Calculations on CGdRu$_3$ (space group Pm$\bar{3}$m) with r2SCAN yield a ρ$_{calc}$ of 10.98 g/cc, a cohesive energy of 6.28 eV atom⁻¹ and an electronic density of states at the Fermi level N(E$_F$) of 0.49 per eV per atom.
With r2SCAN+U, with Eu²⁺ and U = 5 eV, we obtain for Au$_2$Eu (space group Imma) a bottom of the unoccupied 4f states (r2SCAN+U) of 8.6 eV and a top of the occupied 4f states (r2SCAN+U) of -1.8 eV.
With r2SCAN+rVV10, we obtain for Na2LaGdTe4 (space group Cccm) a calculated minimum vertical gap between the valence and conduction bands of 1.58 eV.
With r2SCAN+rVV10, we obtain for BrCl$_3$Pd$_2$ (space group P1) an atomic volume of 24.0 Å³/atom.
With r2SCAN, we obtain for Tl$_2$AlF$_5$·H$_2$O (space group Cmcm) an enthalpy of formation of -2.43 eV atom⁻¹.
Calculations on NaFeSiF7 (space group C2/m) with r2SCAN yield an atomic volume of 13.3 Å³/atom.
Calculations on BiFO$_2$Pb (space group P$\bar{1}$) with HSE06 yield a calculated minimum vertical gap between the valence and conduction bands of 3.19 eV.
Calculations on BBa$_2$O$_6$Ta (space group Cmcm) with r2SCAN yield an enthalpy of formation of -3.09 eV atom⁻¹.
Calculations on Sm(OH)S·H$_2$O (space group Cm) with r2SCAN yield an enthalpy of formation of -1.71 eV atom⁻¹.
With r2SCANh, we obtain for AsPSiZn (space group I2$_1$2$_1$2$_1$) an atomic volume of 20.1 Å³/atom.
With PBE, we obtain for Ni$_2$Si$_2$Tm (space group I4/mmm) an atomic volume of 14.7 Å³/atom.
With r2SCAN, we obtain for Ir$_2$Mg (space group Fd$\bar{3}$m) a magnetic moment per atom of 0.15 μB/atom.
Calculations on Ba$_2$CoMnO$_4$ (space group P$\bar{1}$) with r2SCAN+U yield an enthalpy of formation of -2.25 eV atom⁻¹.
Calculations on Sm₂ScN₃ (samarium scandium nitride) (space group P3̄m1, #164) with PBE yield an incompressibility of 158 GPa.
Calculations on Cs$_3$I$_7$Ni$_2$ (space group Pmm2) with r2SCAN+rVV10 yield a ρ$_{calc}$ of 4.24 g/cc, an E$_{hull}$ (compound itself excluded from the hull) of 67 meV per atom and a cohesive energy of 2.86 eV atom⁻¹.
With r2SCAN, we obtain for Be$_2$HfNi$_3$ (space group P6/mmm) an atomic volume of 11.2 Å³/atom.
Calculations on HO$_5$V$_4$ (space group C2) with HSE06 yield a magnetic moment per atom of 0.00 μB/atom.
Calculations on BeMn2O4 (space group I41/amd) with r2SCAN+U yield a max. atomic moment of 3.29 Bohr magnetons, a saturation magnetization of 0.00 T and an energy change from FM to the most stable non-FM ordering of -76 meV per magnetic atom.
Calculations on Cl$_3$HgRb (space group P4/mmm) with r2SCAN+rVV10 yield an enthalpy of formation of -1.47 eV atom⁻¹.
With HSE06, we obtain for BaGeO$_3$ (space group P2$_1$2$_1$2$_1$) an enthalpy of formation of -2.36 eV atom⁻¹.
Calculations on chalcopyrite BeCN$_2$ with PBE yield an enthalpy of formation of -0.35 eV atom⁻¹.
With PBE, we obtain for CrVMoO7 (space group P-1) a calculated minimum vertical gap between the valence and conduction bands of 1.33 eV.
With r2SCAN, we obtain for As$_3$Ba$_2$La$_2$ (space group I2$_1$3) an atomic volume of 31.2 Å³/atom.
Calculations on CsF$_5$Hf (space group C2/m) with r2SCAN yield a shear modulus of 16 GPa and a Young's modulus E of 39 GPa.